{"compound": "Sr2Pd3MgBi4", "space_group": "P-4m2", "method": "HSE06", "remark": "doubtful", "density of states N(E) averaged over approximately EF ± 0.2 eV [states/eV per atom]": 0.296}
{"compound": "CuC2N3", "space_group": "Cmcm", "method": "rev-vdW-DF2", "me* [m_0]": 0.38}
{"compound": "ordered ZrSnS2.5Se1.5", "space_group": "P3m1", "system": "at 8 GPa", "method": "rev-vdW-DF2", "mean atomic volume [A^3/atom]": 20.5}
{"compound": "Sc2NbAs3", "space_group": "I4/mmm", "method": "PET-OMat-S (machine-learned potential)", "GH [GPa]": 49.36, "aggregate Young's modulus Y (VRH) [GPa]": 127.3, "elastic constant C11 [GPa]": 167.3, "elastic constant C12 [GPa]": 106.1, "elastic constant C13 [GPa]": 32.45, "elastic constant C33 [GPa]": 229.7}
{"compound": "ordered Hf0.5Zr0.5ZnGa2", "space_group": "I4/mmm", "system": "+1% biaxial strain in the (110) plane, other dimensions held", "method": "LDA", "density of states N(E) averaged over approximately EF ± 0.2 eV [states/eV per atom]": 0.290}
{"compound": "Pb2RuTaO6", "space_group": "P4/mmm", "system": "+1% biaxial strain in the (110) plane", "method": "PBEsol", "density of states N(E) averaged over approximately EF ± 0.2 eV [states/eV per atom]": 0.297, "spin polarisation in the vicinity of the Fermi level [%]": -40.80, "maximum site-projected spin moment [μ_B]": 0.562, "energy relative to the unstrained structure [meV per atom]": 1.972, "mean in-plane stress (negative in compression) [GPa]": 2.726}
{"compound": "ordered PbSe0.5Te0.5", "space_group": "R-3m", "method": "r2SCAN", "mean atomic volume [A^3/atom]": 32.1}
{"compound": "ZrTiSn2Se2", "space_group": "P4mm", "method": "SOGGA", "bulk modulus K [GPa]": 106}